Calculated properties

Compound	Symmetry	System	Functional	Remark	Result
wurtzite-structure ZnO containing 8.33 at.% sodium and 8.33 at.% yttrium relative to total cations	-	stress-free, one quasi-random Zn40Na4Y4O48 cell, uniform polarization reversal through the layered hexagonal structure	r2SCAN+rVV10	not checked against measurements	energy barrier to polarisation reversal, ΔEb 61.0 meV per formula unit; ΔE between final and initial polarization states, E_final − E_initial, with dopants kept on their original sites 0.9 meV per formula unit; Ps along c (ΔP/2) 72.7 μC/cm2
amorphous In-Zn oxide (In:Zn = 1:1)	-	O atom (bonded to 1 In and 3 Zn; 3.91 Å from the defect) at an O vacancy holding two H (charge +2; as one H on metal and a hydroxyl; the missing O was bonded to 3 In and 1 Zn; nearest metals Zn at 1.8 Å, In at 2.2 Å, In at 2.3 Å, In at 2.8 Å and In at 3.0 Å)	DFT-r2SCAN	such values missed their lab check; a learned potential made the glass	¹⁷O quadrupolar coupling constant C_Q -2.79 MHz; quadrupole asymmetry parameter η 0.59
gaseous In(OAc)2	-	name: bis(acetato)indium	binary-encounter-Bethe (BEB) theory on G0W0 levels//ωB97X-D3(BJ)	not checked against measurements	electron collisional ionisation rate coefficient in a Maxwellian plasma with kT_e = 2 eV 3.8e-16 m³/s; electron collisional ionisation rate coefficient in a Maxwellian plasma with kT_e = 3 eV 3.1e-15 m³/s; electron collisional ionisation rate coefficient in a Maxwellian plasma with kT_e = 5 eV 2.1e-14 m³/s; electron collisional ionisation rate coefficient in a Maxwellian plasma with kT_e = 10 eV 1.2e-13 m³/s
B1 MgO	-	Re_Mg defect, net spin 1 μB at charge +4 and 2 μB at charge +3	DFT-r2SCAN	an unsure charge correction; one charge would lose its carrier to a band; such energies were too low in their lab check	vertical emission energy for radiative electron capture at charge state +4 4.92 eV; vertical optical ionization energy, hole to the valence band, initial charge state +4 0.77 eV
CaF2	Fm-3m, cubic	Al_i diffusion, path: the lowest for long-range travel, charge +1	DFT-r2SCAN	a rival form or path lies close; not checked against measurements	activation volume for migration (positive when the barrier increases with pressure) 3.2 Å3; lowest slope of migration energy vs. tensile biaxial strain in the (001) plane among hop orientations -39 meV/%; strain derivative of the migration barrier for biaxial strain in the (001) plane (tensile positive), maximum over orientations -20 meV/%; lowest (signed) strain coefficient of the migration energy among orientations, under uniaxial tension along [110] -93 meV/%; highest change in migration barrier per unit tensile strain over all orientations, uniaxial stress along [110] 73 meV/%
h-BN-like ZnO with 8.33% Ca substitution on the cation sublattice, layers constrained to be planar	-	clamped to the wurtzite phase's (0001) plane at +2% biaxial strain, one quasi-random Zn44Ca4O48 cell	r2SCAN+rVV10	-	cell volume divided by the number of cation sites 22.64 Å3; c-to-a ratio 1.408; average biaxial film stress σf (compressive negative) -10.4 GPa
nitrogen-doped polar orthorhombic HfO2 (space group Pca2_1), N on 3.12% of anion sites, compensating V_O on 1.56% of O sites	-	(001) film at -2% biaxial strain, Hf32O61N2 cell	HSE06 on r2SCAN+rVV10 geometries	not checked against measurements	calculated Eg (counting any defect levels) 4.86 eV
one S atom on free-standing pristine monolayer 1H-MoS2	-	-	HSE06-D3(BJ) on r2SCAN+rVV10 geometries	r2SCAN+rVV10 missed the one such barrier measured; bonds of the sheet break open; the guest pulls one of the sheet's atoms from its place; changing places with one of the sheet's atoms may be far easier; partly strain, at r2SCAN+rVV10's lattice constant	energy of the membrane-crossing transition state relative to the separated atom and sheet 3.54 eV
a Si vacancy near the interface of SiO2 on Si(001) (model 3)	-	2.0 Å into the Si from interface 2, at a site bonded to 4 Si	DFT-r2SCAN	one site in one model; one charge is only metastable; a nearby site is lower; a lower state of another sort isn't counted; the defect moves or rebonds away from this site; includes a wider rearrangement of the stack; not converged with the cell's size; the same calculation in HSE06 missed its lab check	thermodynamic transition level ε(+2/0) relative to the Si valence band maximum -1.14 eV
stibnite Sb2S3	Pnma, orthorhombic	Mo_Sb defect, on the 4c site with 5 S neighbours at a mean 2.70 Å, with the pure elements as reservoirs	r2SCAN+rVV10 with HSE06 band edges	not checked against measurements	formation energy ΔEf with the Fermi level at the center of the bandgap -0.12 eV; thermodynamically stable charge state at EF = E_VBM + Eg/2 0.00 e
initially bare 4H-SiC(11-20) after adsorption of 11.2 F per nm²	-	removal of one surface atom as SiF3(g), 1.07 nm² cell	HSE06//r2SCAN+rVV10	not checked against measurements; a rebuilt layer, which a real surface needn't reach; an upper bound	lowest removal energy found among the sites, with any ligands supplied by the surface 3.58 eV
gaseous Ru(chd)(CO)3	-	name: tricarbonyl(1,3-cyclohexadiene)ruthenium	binary-encounter-Bethe (BEB) theory on G0W0 levels//ωB97X-D3(BJ)	not checked against measurements	10 eV total electron ionisation (EI) cross-section 0.706 Å²; 12 eV total electron ionisation (EI) cross-section 2.05 Å²; 15 eV total electron ionisation (EI) cross-section 4.77 Å²; 20 eV total electron ionisation (EI) cross-section 10.9 Å²; 30 eV total electron ionisation (EI) cross-section 20.4 Å²; 50 eV total electron ionisation (EI) cross-section 28.3 Å²
shorted capacitor of tetragonal (P4mm) PbTiO3 (001) on SrO-ended SrRuO3(001) and under Pd(001)	-	17 cation planes thick, ending in TiO2, cubic perovskite SrRuO3 and fcc Pd strained to fit the film, abrupt single-domain model, polarized away from the top interface, at the interface that the polarization points away from	r2SCAN+rVV10	not checked against measurements	2D density of O(film)···Pd(electrode) close contacts 13.3 per nm²; d_min(O_film–Pd_electrode) 2.09 Å; mean interfacial bond length between film O and electrode Pd 2.09 Å; 2D density of Ti(film)···Pd(electrode) close contacts 26.6 per nm²; d_min(Ti_film–Pd_electrode) 3.04 Å; mean interfacial bond length between film Ti and electrode Pd 3.04 Å
iron solute at the Σ11[1-10](113) symmetrical tilt grain boundary in face-centered cubic copper	-	one solute atom per 0.85 nm²	RPBE	the same calculation in r2SCAN missed its lab check	segregation energy at the most stable site, relative to a substitutional site in bulk Cu (negative = favorable segregation) 0.02 eV
Ni2Si	Pnma	Ga migration by the vacancy mechanism, on Ni's site, paired with a vacancy of Ni, axes b < a < c	optB86b-vdW on r2SCAN geometries	the same calculation in r2SCAN missed its lab check	Ea for diffusion at constant cv 0.92 eV
non-crystalline In–Ga–Zn oxide with [In]:[Ga]:[Zn] = 1:3:6	-	O atom (bonded to 2 Ga and 1 Zn; 2.92 Å from the defect) at an O vacancy (charge 0; the missing O was bonded to 1 Ga and 3 Zn; nearest metals Zn at 1.4 Å, Ga at 1.6 Å, Zn at 2.4 Å, Zn at 2.6 Å and Zn at 3.3 Å)	LAK on r2SCAN geometries	such values missed their lab check; a learned potential made the glass; includes a lasting rearrangement of the glass	¹⁷O quadrupolar coupling constant C_Q 5.37 MHz
In2O3:Ta (Ia-3, [Ta] = 4.8×10²⁰ cm⁻³, 1.56% of In sites)	-	periodic array of neutral dopants, site beside 6 O, at the undoped r2SCAN lattice, site symmetry 2, no spin-orbit coupling	TASK on r2SCAN geometries	not checked against measurements; another form is close in energy, and other methods may prefer it	mean position of the second-lowest Ta d resonance in the conduction band with respect to the valence band top 5.33 eV; minimum energy of the second-lowest Ta d band within the conduction band, measured from the valence-band edge 5.26 eV; upper edge of the second-lowest Ta d resonance in the conduction band relative to the VBM 5.41 eV; electron filling of the second-lowest Ta d-derived level in the conduction band 0.0 %; Ta character of the second-lowest Ta d resonance in the conduction band 50 %
o-HfO2	Pca2_1, orthorhombic	Zr_Hf defect, net spin 0 μB at charge 0 and 1 μB at charge -1	HISS	such values missed their lab check	structural relaxation energy of the q = 0 state from the atomic positions of the q = -1 state 1.00 eV; dimensionless Huang–Rhys coupling constant S for the defect relaxing in charge state 0 from its charge -1 geometry 18; effective phonon energy ħΩ in charge state 0, along the 0/-1 configuration coordinate 50 meV; effective phonon energy ħΩ in charge state -1, along the 0/-1 configuration coordinate 47 meV; full width at half maximum of the emission band at 0 K for hole capture at charge -1 0.57 eV
wurtzite-structure GaN containing 25 at.% calcium and 12.5 at.% niobium relative to total cations	-	stress-free, one quasi-random Ga30Ca12Nb6N48 cell, lowest unconstrained path found for polarization reversal in 48 formula units	r2SCAN+rVV10	not checked against measurements	energy barrier to polarisation reversal, ΔEb 53.6 meV per formula unit
ZrSiO4	I41/amd	F on O's site next to a vacancy of Si, charge 0, spin 1/2, about Cs symmetry, nucleus: Si with 4 O at 1.62 to 1.64 Å, 4.33 Å from the atom with the most spin, mean of 2 alike	PBEsol on HSE06 geometries	-	N↑ − N↓ in the atom's Voronoi cell 0.000 electrons
HfZrO4	Pc	Si on Hf's site next to Ta on Hf's site, polar orthorhombic phase, Hf and Zr in alternate (001) planes, charge +1, C1 symmetry, local vibrational mode: the 3rd highest of 3	RPBE at r2SCAN's lattice	its lab check passed, but had no case like this; may lie within the host's longitudinal optical band	harmonic wavenumber 770 cm^-1
an extra Y atom in amorphous SiOₓ with x = 1.5	-	charge 0, mean over cells' lowest sites	DFT-r2SCAN	the glass is a bond-switching model	total spin moment M_tot 1 μB
the aqueous cleavage of the Al-As bond of Al(OH)2(H2O)-AsH2 (a cluster model of AlAs) by HCl	-	3 further explicit waters, etchant at 1 mol/L, its parts already together, direct path with no adduct	PBE0-D3(BJ)/SMD//B3LYP-D4	this method missed its lab check; includes the metal's uptake of water; the metal may hold too few waters	relative Gibbs energy of the pre-reactive complex (25 °C, separated reactants as zero) -28.5 kJ mol⁻¹; free energy of TS1 (H transfer) relative to isolated reactants at 25 °C 8.5 kJ mol⁻¹; Gibbs energy of the reaction intermediate referenced to the infinitely separated reactants (bond still intact, nothing newly coordinated to the metal except water, 25 °C) -56.7 kJ mol⁻¹; free energy of the second transition state with respect to the isolated reactants, Al–Cl bond making and Al–As bond breaking, 25 °C -21.2 kJ mol⁻¹; ΔG(separated reactants → product complex) at 25 °C -92.0 kJ mol⁻¹
O diffusion along the coincidence interface of Rh(111) with N-terminated wurtzite AlN(000-1)	-	matched at 4:3 surface cells, rotated by 30°, AlN strained by -0.1% and -0.1%	RPBE	the same calculation in r2SCAN missed its lab check; an idealized interface; metastable, as the host can rebuild around the defect	ΔE_seg (reference: most stable solute site in bulk Rh, negative = segregation favored) -1.38 eV